Computed values

Compound, Case, Functional, Remark, Result
MnP-type RhSi(011) slab in which one Rh atom 0.5 Å below the Si-terminated surface is replaced by Sc, "c > a > b cell setting, Sc does not stay on the site when relaxed", r²SCAN+rVV10 on rescaled rev-vdW-DF2 geometries, the same calculation in rev-vdW-DF2 missed its lab check on pure metals, "ΔE_sub (Sc from Sc(s), Rh to Rh(s)) 0.36 eV; E_segr from a like site at 3.3 Å depth to this site (negative if exothermic) -0.66 eV"
B substituted at the Ta position in non-crystalline Ta₄N, average over sites, RPBE on r²SCAN geometries, not checked against measurements; a learned potential made the glass, "ΔE_sub, reference: bulk B, bulk Ta 0.79 eV"
P substituted at the Ru position in non-crystalline Ru₅₀Ta₅₀, average over sites, PBEsol on r²SCAN geometries, not checked against measurements; a learned potential made the glass; only 2 sites gave a value, "ΔE_sub, reference: bulk P, bulk Ru -1.30 eV"
single iridium solute atom on a substitutional site 4.2 Å below the (0001) surface of ruthenium, -, RPBE on rescaled rev-vdW-DF2 geometries, the same calculation in rev-vdW-DF2 missed its lab check on pure metals, "ΔE_sub (Ir from Ir(s), Ru to Ru(s)) -0.24 eV"